According to PET-MAD-S 1.6 (machine-learned potential), tetragonal AlZrZn2 [No. 123] (remark: doubtful: it relaxed to a cell whose proportions differ from the given one's by over 8%) has a volume of 16.6 Å³/atom.
According to DFT (PBEsol), Sc4Al3 [P6/mmm] has a volume of 19.8 Å³/atom.
At the optB88-vdW level, Pd2In3 [P-3m1] (-2.4% uniaxial strain along [0001]) shows a volume of 20.5 Å³/atom.
According to PET-OMat-S+D3(BJ) (machine-learned potential), rhombohedral Ac2SH4 [No. 166] has a volume of 15.4 Å³/atom.
According to DFT (PBEsol), orthorhombic NaLi2VS2Se2 [No. 35] has a volume of 30.9 Å³/atom.
At the rMS-RPBEl level, hexagonal TiNbGaC [No. 187] shows a volume of 14.0 Å³/atom.
At the PET-OMat-S (machine-learned potential) level, monoclinic La2ZnHgHf2As6 [No. 6] shows a volume of 23.5 Å³/atom.
At the vdW-DF3-opt2 level, tetragonal CaPtSn [No. 129] shows a volume of 24.0 Å³/atom.
At the r2SCAN meta-GGA level, tetragonal ZrRuCoSi2 [No. 119] shows a volume of 14.4 Å³/atom.
According to DFT (PBEsol), orthorhombic WRuSiGe3 [No. 38] has a volume of 14.5 Å³/atom.
At the HSE06 hybrid DFT level, MnSnNi10 [C2/m] (remark: doubtful: the cell isn't fully relaxed) shows a volume of 12.0 Å³/atom.
According to r2SCAN-L, ZnPbHg2SeTe3 [Pmm2] (remark: doubtful: it relaxed to a cell whose proportions differ from the given one's by over 8%) has a volume of 34.4 Å³/atom.